| compound | symmetry | observed | functional | result |
|---|---|---|---|---|
| orthorhombic CsBaBr3 | Pnma | - | r2SCAN+rVV10 | net magnetic moment 0.00 μB per atom |
| orthorhombic WO3 | Pnma | WO3 (P21/c): smallest direct gap 3.5 eV (direct optical gap, photoelectrochemical) | HSE06 | calculated least direct gap 3.57 eV |